Simulation summary

HSE06 predicts that C on O's site next to Lu on Hf's site in monoclinic HfO2 in P21/c (in its lowest form at each charge) (remark: not checked against measurements) has an Ω_rel at q = 0 of 7.3 Å^3.

r2SCAN gives H_i near the a-Al2O3/bixbyite In2O3(001) interface (2.6 Å into the bixbyite In2O3 from interface 2, bonded to 1 O at charge +1, bonded to 1 Al + 1 In at charge -1, Fermi level at the VBM of bixbyite In2O3, against H2 molecules) (remark: one site in one model; not converged with the cell's size; its depth differs with its charge; not checked against measurements) a ΔEf, charge state -1 of 3.26 eV.

LDA gives a bilayer of α-In2Se3-type In2S3 (fourfold side down) on α-In2Se3-type In2S3 (fourfold side up) sliding from AcBbA BcCaB to AcBbA CaAbC stacking (at +2% biaxial strain, sites lettered from the bottom, anions in capitals) (remark: not checked against measurements; a layer's own planes slip at some shifts, so it may keep its form only by symmetry) a shear domain-wall energy per unit length in the FK model of 0.771 eV/nm, a tensile domain wall energy γDW from the Frenkel-Kontorova model of 1.374 eV/nm and a tensile domain wall thickness in the FK model of 5.55 nm.

rev-vdW-DF2 predicts that an adsorbed Cr monomer on clean W2N(001) in the tetragonal β-Mo2N-type phase (remark: the same calculation in r2SCAN+rVV10 missed its lab check on metal adatoms; the surface is metastable, as it has a lower form; one such structure, met by chance) has an adsorption energy from the free atom, once it has entered or rearranged the surface of -3.932 eV.

r²SCAN ΔSCF on r²SCAN+rVV10 geometries gives a C atom (in C4FeO4; bonded to O and Fe; one of 4 alike) of the adsorbed product of the step Fe(CO)5 → Fe(CO)4* + CO on OH-terminated α-cristobalite SiO2(101) bearing 4.9 single Si–OH groups per square nanometer (coverage 0.61 per nm²) (remark: not checked against measurements; the product may have lower forms; less sure, as electrons probably drifted into a level that the hole pulls down) a core-level C 1s binding-energy shift (relative to C bonded to O and Fe in gaseous Fe(CO)5, a mean over 5 such atoms) of -1.53 eV and a final-state (screening) part of the C 1s shift (relative to C bonded to O and Fe in gaseous Fe(CO)5, a mean over 5 such atoms) of -0.84 eV.

HSE06 gives substitutional P at the N site in a freestanding β-ZrNCl monolayer (remark: such sites, shapes and spins missed their lab check) a total spin magnetisation (q = +2) of 0.0 Bohr magnetons, a nearest-neighbor P–N distance in charge state +2 of 1.76 Å, a net atomic charge of P from Bader analysis, charge state +2 of -0.33 e, a total spin magnetisation (q = +1) of 1 Bohr magnetons, a nearest-neighbor P–Zr distance in charge state +1 of 2.43 Å and a net atomic charge of P from Bader analysis, charge state +1 of -0.94 e.

ωB97X-D3(BJ) predicts that the formation of W(OH)Cl4F from WOCl4 and HF via gas-phase addition has a distance in the product between the formerly bonded H and F atoms of 4.42 Å, a Mayer bond index for the cleaved H-F bond in the product of 0.00, a length of the new tungsten–fluorine bond in the reaction product of 1.85 Å, a Mayer's bond order for the new tungsten-fluorine bond in the reaction product of 1.07, a length of the new hydrogen–oxygen bond in the reaction product of 0.96 Å and a Mayer's bond order for the new hydrogen-oxygen bond in the reaction product of 0.91.

ωB97M-V/SMD//B3LYP-D4 with 12 explicit outer waters gives the conversion of aqueous [Hf(C2H3O2)(OH)(H2O)4]²⁺ and H2O into [Hf(C2H3O2)(OH)2(H2O)4]⁺ and H⁺ (ligand, in any protonation state: acetate) (remark: this method missed its lab check; the method's mean absolute error on like measurements is 1.6 log units) an ionisation constant pKa at 25 °C of 3.7 and a ΔrG⦵(25 °C) of 21.3 kJ mol⁻¹.

B3LYP-D4/C-PCM predicts that the first transition state in the aqueous cleavage of the Si-N bond of Si(CH3)3-NHSiH3 (a cluster model of SiCN) by two HF (3 further explicit waters, etchant at 1 mol/L, its parts already together, associative path; at this point: Si-F forms and H transfer) has a Si–N distance to the leaving group of 1.968 Å, an absolute value of the imaginary frequency of 136 cm⁻¹, a forming Si–F bond distance of 2.267 Å and an attack angle relative to the bond to the leaving group of 178 °.

TASK on r²SCAN+rVV10 geometries predicts that a shorted capacitor of polar (Pca21) ZrO2 (001) between IrAl(110) electrodes (8 cation planes thick, CsCl-type IrAl strained to fit the film, abrupt single-domain model, polarization counted from cubic fluorite) (remark: not checked against measurements) has an electric field in the film perpendicular to the interfaces (positive in the polarisation direction) of 2.3 MV/cm.

rev-vdW-DF2//r²SCAN+rVV10 gives the removal of one surface atom as SrBr2(g) on SrO-terminated (001) surface of tetragonal SrTiO3, bare before adsorbing 9.9 HBr per nm² (1.21 nm² cell) (remark: not checked against measurements; a lower structure may exist; a rebuilt layer, which a real surface needn't reach; an upper bound) an energy of removal at the most favourable site found, using surface ligands where any are needed of 3.10 eV.

r²SCAN+rVV10 gives Ag_5/ML-MoSe2 (ML = monolayer) (unreacted with the surface) (remark: this method missed its lab check; the program warned about an electronic state; the flat form isn't level) an energy of the non-flat (heaped or upright) geometry referenced to the flat-lying geometry of -0.02 eV.

rev-vdW-DF2 predicts that an ordered monolayer of the phosphonic acid C4H11O3P (R-PO(OH)2 → RPO3H* + ½ H2, R = butyl) on bare Cu(110) surface (3.19 molecules per nm², 2 per cell) (remark: this kind of calculation missed its lab check; such changes were mostly too negative; a thicker slab binds a little more weakly) has a ΔΦ of -0.95 eV.

TASK gives Ga on Si's site near the interface of amorphous SiO2 on amorphous InGaZnO4 (model 2) (2.8 Å into the amorphous SiO2 from interface 1, at a site bonded to 4 O) (remark: one site in one model; one charge is only metastable; involves a charge at which the stack's own anions bond to each other; the same calculation in HSE06 missed its lab check) a thermodynamic transition level ε(+1/0) relative to the valence band maximum of amorphous InGaZnO4 of -0.46 eV and a thermodynamic transition level ε(+1/-1) relative to the valence band maximum of amorphous InGaZnO4 of -0.41 eV.

rev-vdW-DF2 gives the reaction CH2NCH* → CHNCH* + H* on Pt(111) (remark: this method missed its lab check) an Ea from the adsorbed reactant of 0.83 eV.

ωB97M-V/SMD//B3LYP-D4 with 12 explicit outer waters predicts that the aqueous half-reaction [Ce(NO3)(H2O)8]³⁺ + e⁻ ⇌ [Ce(NO3)(H2O)7]²⁺ + H2O (ligand, in any protonation state: nitrate) (remark: the method's mean absolute error on like measurements is 0.19 V) has a standard-state reduction potential referenced to SHE of 2.37 V.

PBEsol on r²SCAN+rVV10 geometries predicts that a wurtzite-type Al0.67Sc0.33N(0001) capacitor with Ti-terminated TiN(111) electrodes at zero bias (8 cation planes thick, ordered alloy with zigzag chains of the rarer cation, rock-salt TiN strained to fit the film, abrupt single-domain model, with Al in place of all the outermost cations at its top interface, polarized away from the top interface) (remark: not checked against measurements; the electrode is strained by up to 5.6%) has an electron barrier shift ΔΦe at the upper interface (nonstoichiometric minus stoichiometric) of -0.06 eV.

PBEsol on HSE06 geometries predicts that an N vacancy (charge +3; 0.8 Å into the Al0.25Ga0.75N from the interface at the N face (000-1) of Al0.25Ga0.75N; nearest its centre are Ga at 2.3 Å, Ga at 2.3 Å and Ga at 2.4 Å) in a stack of Si3N4/Al0.25Ga0.75N stack with interfaces on the polar Al0.25Ga0.75N faces (remark: atoms' shifts narrowly missed their lab check; one small model of the interface) has an initial-state N 1s core-level shift (CLS) in binding energy due to the defect for a single atom at 3.3 Å from its centre (higher in value of 2 inequivalent sites there) of 1.31 eV.

r²SCAN on PBEsol geometries gives randomly distributed In_Si substitutional defects in nickel monosilicide (NiSi) in Pnma (12.0 per 100 lattice sites, or 24% of the Si sites) (remark: a cell changed shape, which a film might not allow) an estimated relative weight of Ni states in the Fermi-level PDOS of 79 %, an estimated relative weight of Si states in the Fermi-level PDOS of 13 % and an estimated relative weight of In states in the Fermi-level PDOS of 9 %.

r2SCAN predicts that a free-standing 1.43 nm thick (112) film of Pt2Si in I4/mmm (7 atomic layers, 300 K, current along [11-1]) (remark: not checked against measurements) has a ballistic Landauer conductance per unit width at μ − EF = -0.2 eV of 10.4 G₀/nm, a ballistic Landauer conductance per unit width at μ − EF = -0.1 eV of 10.2 G₀/nm, a ballistic Landauer conductance per unit width at μ − EF = +0.1 eV of 11.9 G₀/nm and a ballistic Landauer conductance per unit width at μ − EF = +0.2 eV of 12.8 G₀/nm.

r2SCAN gives C on O's site with added H near the interface of amorphous Al2O3 on amorphous InGaZnO4 (6.9 Å into the amorphous InGaZnO4 from interface 1) (remark: one site in one model; includes a wider rearrangement of the stack; an unsure charge correction; the passivant doesn't stay bonded at the defect; its depth differs with its charge; not checked against measurements) a H dissociation energy to interstitial H 4.7 Å into a-InGaZnO4, EF at the VBM of a-InGaZnO4 of -0.20 eV, a binding energy (positive if bound) relative to interstitial H 4.7 Å into the amorphous InGaZnO4, Fermi level at mid-gap of amorphous InGaZnO4 of -0.20 eV and an Eb (positive if bound) vs. interstitial H 4.7 Å into amorphous InGaZnO4, EF at the conduction band minimum of amorphous InGaZnO4 of -0.20 eV.

r2SCAN gives a single O2 molecule in an interstitial position in amorphous 5:1 Ga-Zn oxide (Fermi level at the conduction band minimum, against O2 gas) (remark: a learned potential made the glass; not checked against measurements, and a related check on crystals missed; without dispersion) a s.d. of the q = 0 defect formation energy (DFE) among sites next to voids of 0.26 eV, a s.d. of the q = -1 defect formation energy (DFE) among sites next to voids of 0.37 eV and a s.d. of the q = -2 defect formation energy (DFE) among sites next to voids of 0.30 eV.

r2SCAN gives an O atom (bonded to 3 Zn; 3.04 Å from the defect) at interstitial H (charge -1; as a hydroxyl; nearest metals Zn at 2.1 Å, Zn at 2.3 Å, Zn at 2.4 Å, In at 2.5 Å and In at 2.7 Å) in amorphous indium gallium zinc oxide with an atomic ratio of In:Ga:Zn = 2:1:3 (remark: not checked against measurements; a learned potential made the glass; the structure isn't a minimum in HSE06; metals trap two of the electrons, and in HSE06 such forms are almost never as stable as charge +1; includes a lasting rearrangement of the glass; without the cell's charged background, about 0.2 eV higher per unit of positive charge; with the core hole its sign may differ) an O 1s binding energy shift in the initial-state approximation, relative to the O mean in the pristine film of -0.52 eV and an initial-state O 1s core-level binding energy shift relative to the same atom in the defect-free structure of 0.06 eV.

r²SCAN molecular dynamics predicts that one impact of a neutral 25 eV H atom on pristine amorphous Al2O3 surface (incident along the normal, aimed at a point 0.1 Å from the highest Al atom, on a line that passes 0.10 Å from Al 0.5 Å below the top and 1.69 Å from O at the top, slab at 0 K, depths below the host's highest atom, negative above it) (remark: one trajectory, not a mean; a learned potential made the glass) has a projectile nearest-neighbour distance after 5.7 fs of 1.40 Å, a projectile nearest-neighbour distance after 6.7 fs of 2.07 Å, a projectile nearest-neighbour distance after 7.6 fs of 2.70 Å and a projectile nearest-neighbour distance after 8.6 fs of 3.22 Å.

HSE06 gives B on Si's site next to F on O's site in Si2N2O in Cmc21 (charge -1, spin 1/2, about C1 symmetry, nucleus: Si with 1 O at 1.63 Å and 3 N at 1.69 to 1.75 Å, 3.26 Å from the atom with the most spin) (remark: this charge is never the stable one) a spin density integrated over the atom's Voronoi cell of 0.023 electrons, a PAW-sphere s spin population of the atom of 0.006 electrons, a p-orbital spin population in the atom's PAW sphere of 0.009 electrons and a d-orbital spin population in the atom's PAW sphere of 0.004 electrons.

ωB97M-V//r²SCAN+rVV10 gives the reaction Li(DME)* + F* → Li vacancy + LiF(DME)(g) (DME = 1,2-dimethoxyethane) at a top Li atom (originally bonded to 5 F) on LiF(100) facet (1.18 nm² cell) (remark: not checked against measurements) an etch product desorption energy of 3.51 eV.

r2SCAN gives Ti substituting for Si at the coincidence interface of tetragonal WSi2(110) with N-terminated TiN(111) (substituting for Si 0.1 Å from the interface plane, towards the TiN, one solute atom per 0.71 nm², matched at 4:9 surface cells, rotated by 0.2°, TiN strained by 1.2% and 0.4%) (remark: not checked against measurements; an idealized interface, with no sites tried inside the TiN; the solute relaxes over 1 Å off that site) an impurity segregation energy with respect to a substitutional lattice site in bulk WSi2 (negative if bound) of -2.57 eV.

r2SCAN gives interstitial C in InAlP2 in P-4m2 (remark: this charge state isn't settled) a Bader charge of the C atom in charge state 0 of -2.15 e.

r²SCAN with semicore states gives an O atom (bonded to 2 In and 1 Ga at 1.92 to 2.05 Å) in amorphous In-Ga oxide (In:Ga = 1:5) (defect-free, quenched sample 7) (remark: such values missed their lab check; a learned potential made the glass) a nuclear quadrupole coupling constant C_Q of ¹⁷O of 5.91 MHz.

HSE06 gives near-interface Si dangling bond (Si_3 back-bonds) with added OH, Al2O3 on Si(001) (0.6 Å into the Si from interface 2, the lower (001) face of Si against Al2O3) (remark: one site in one model; shallow levels aren't counted; a lower structure may be missing; its depth differs with its charge) a stable charge q for EV ≤ EF ≤ EC of Si of 0.00 e.

DD-r²SCAN gives ruthenium replacing gallium in zinc-blende gallium arsenide (in its lowest form at each charge) an Ω_rel at q = 0 of -3.0 Å^3, a lowest (most negative or least positive) strain derivative of the formation energy among defect orientations, (001) biaxial tension, q = 0 of -20 meV/%, a largest (most positive or least negative) strain derivative of the formation energy among defect orientations, (001) biaxial tension, q = 0 of 34 meV/%, a minimum ∂E_form/∂ε over orientations, uniaxial tension along [110] with lateral relaxation, charge state 0 of -44 meV/% and a highest slope of formation energy vs. tensile strain among defect orientations, uniaxial stress along [110], charge 0 of 25 meV/%.

r2SCAN gives an extra O atom in amorphous Ti38B25N37 (in one cell, at the most stable site, with nearby atoms Ti 1.93, Ti 2.04, Ti 2.08 Å away, without zero-point energy) (remark: not checked against measurements; a most stable site has a host atom moved to another place, and a lower one may have been missed; a learned potential made the glass) an energy of solution per solute atom at the most favorable site with respect to gas-phase triplet O2 of -4.79 eV.